r2SCAN+rVV10 gives a 6-atom Pt cluster on monolayer 1T-PtSe2 (lowest flat-lying form) a min. d(Pt–Pt), intracluster of 2.52 Å, a shortest adsorbate–Se(surface) distance of 2.32 Å, a sum of the Bader charges of the cluster atoms of -0.49 e, a cluster net spin magnetic moment from Hirshfeld analysis of 0.0 Bohr magnetons and an E_adh (vs. isolated cluster at its as-adsorbed geometry, positive if bound) of 6.19 eV. RPBE//rev-vdW-DF2 predicts that SiH3CH3(ads) → CH3(ads) + SiH3(ads) on TaSi2(10-12) (Si termination, F precoverage 15.7 nm⁻²) (1.53 nm² cell) (remark: the layer has a lower arrangement that the search missed; the barrier may be too high, as the path starts above the reactants' lowest state; the surface itself rearranges; counts from the reactant's rearranged layer; the top may be too high, as its layer is in a higher form than the reactant's; the search may have missed a lower arrangement of the layer; may include a further rebuilding of the surface; the clean surface's value is doubtful) has a ΔETS relative to the clean surface (gas-phase reference for both) of 1.48 eV. LAK on r2SCAN geometries predicts that an O atom (bonded to 3 In and 1 Zn; 3.96 Å from the defect) at interstitial H (charge +1; as a hydroxyl; nearest metals Ga at 2.3 Å, Zn at 2.5 Å, Ga at 2.7 Å, In at 2.7 Å and Ga at 3.0 Å) in amorphous In-Ga-Zn oxide (In:Ga:Zn = 3:2:1) (remark: such values missed their lab check; a learned potential made the glass) has an oxygen-17 quadrupolar coupling C_Q of -2.24 MHz. r2SCAN+rVV10 predicts that a C atom (bonded to H and 2 C) of intact adsorbed acetylacetone (enol) on hydroxyl-covered anatase TiO2(001) with a terminal OH density of 4.7 × 10¹⁴ cm⁻² (coverage 0.78 per nm²) (remark: the real surface's full reconstruction is left out) has a d(C–H) of 1.08 Å, a min. C-C bond distance of 1.38 Å, a length of the longest carbon–carbon bond of 1.41 Å and a height above the topmost non-hydrogen atom of the adsorbate-free surface of 2.1 Å. ωB97M-V//ωB97X-D3(BJ) predicts that the homogeneous gas-phase protolytic reaction between Hf(CH3O)Cl3 and CH3OH producing Hf(CH3O)2Cl2 and HCl (remark: this method missed its lab check on transition metals' reaction enthalpies) has a H(products) − H(reactants) at 298 K of 9.0 kJ mol⁻¹, a ΔG_rxn (100 °C, 1 bar) of 13.7 kJ mol⁻¹, a ΔG_rxn (200 °C, 1 bar) of 15.5 kJ mol⁻¹, a ΔG_rxn (300 °C, 1 bar) of 17.3 kJ mol⁻¹ and a ΔG_rxn (400 °C, 1 bar) of 19.1 kJ mol⁻¹. r2SCAN meta-GGA predicts that the hexagonal elemental magnesium(01-12) surface (P6_3/mmc, hexagonal) (16.9 Å slab, relaxed in the 1×1 cell, cut between atomic planes 0.63 Å apart) has a work function of 3.7 eV. As measured, Mg (hcp, P63/mmc) has a work function of 3.64 eV (photoelectric). LAK with a full core hole on r2SCAN geometries predicts that an O atom (neighbours Ga at 1.85 Å (which has 4 O), Ga at 1.87 Å (4 O), Ga at 1.95 Å (5 O); 3.12 Å from the defect) at an O vacancy (charge 0; the missing O was bonded to 3 Ga; nearest metals Ga at 1.6 Å, Ga at 1.7 Å, Ga at 1.8 Å, Ga at 3.2 Å and Ga at 3.4 Å) in glassy Ga2O3 (1 eV broadening, energy scale calibrated to ZnO's measured peak) (remark: not checked against measurements; a learned potential made the glass) has an O K-edge XAS peak cross-section (1st of 3 peaks) of 0.98 Mb, an O K-edge XAS intensity at the top of peak 2 of 3 (as a cross section) of 0.96 Mb and an oxygen K-edge X-ray absorption cross section at peak 3 of 3 of 0.43 Mb. r2SCAN+rVV10 predicts that the etch step (*CH2)SiF3 + H2O(g) → *CH3 + SiF3(OH)(g) (H2O breaking the last Si-C back bond) on α-cristobalite SiO2(101) slab terminated by 4.9 single Si–OH groups per nm² of surface (1.63 nm² cell) has a zero-point contribution to the activation barrier measured from the adsorbed reactant of -0.10 eV, a ZPE(TS) − ZPE(separated reactants) of -0.01 eV, a zero-point energy term in the adsorption energy of the pre-reaction complex of 0.09 eV and a ZPVE term in ΔEr (sep. reactants → sep. products) of 0.04 eV. HSE06//r2SCAN+rVV10 predicts that the reaction O(surface) + 1/2 S2(g) → S(surface) + 1/2 O2(g) on surface obtained from bare amorphous Al2O3 by removing 14.4 O per nm² and filling the vacated sites with S (1.11 nm² cell) (remark: not checked against measurements; a rebuilt layer, which a real surface needn't reach; one patch of a glass that a learned potential made; the slab may be too thin) has a ΔEr averaged over coverage from 0 to this value of 2.41 eV. HSE06 on r2SCAN geometries predicts that an In atom (neighbours O at 2.05, 2.12 and 2.15 Å; nearest metal Zn at 3.04 Å; 3.51 Å from the defect) with the most spin in its sphere at an O vacancy holding one H (charge 0; as H on metal; the missing O was bonded to 1 Ga and 2 Zn; nearest metals Ga at 1.7 Å, Zn at 2.8 Å, Zn at 2.8 Å, In at 3.0 Å and In at 3.6 Å) in underdense amorphous InGaZnO4 of density 4.75 g/cm³ (remark: a learned potential made the glass; this form is never the stable one in HSE06) has a spin-up minus spin-down s-electron count in the atomic PAW sphere of 0.247 electrons, a spin-up minus spin-down p occupancy of the atom's PAW sphere of 0.106 electrons and a d-projected spin population within the atomic PAW sphere of -0.002 electrons. harmonic transition-state theory on optB88-vdW//rev-vdW-DF2 predicts that the reaction Ru(acac)2(CO)2* → Ru(acac)(CO)2* + acac* on Ru(10-15) (acac: acetylacetonate) (remark: the same calculation in rev-vdW-DF2 missed its lab check on barriers; the barrier may be far too high, as the path may not begin at the reactant's lowest pose; DFT didn't follow the whole path) has a log10(kf/s⁻¹) at 200 °C of 10.8, a log10(kf/s⁻¹) at 300 °C of 11.1 and a log10(kf/s⁻¹) at 400 °C of 11.4. rev-vdW-DF2 gives the band of the Si-O stretch of O bonded to Si and two Zr (mixed with the skeletal bend at Si bonded to three C and O; one mode per cell) at the reacting site after the step SiMe3(NMe2) → SiMe3* + NMe2* on bare monoclinic ZrO2 (-111) slab (1.3 nm² cell) (remark: the product may have lower forms) a mean length of the bonds involved in the stretch of 1.675 Å.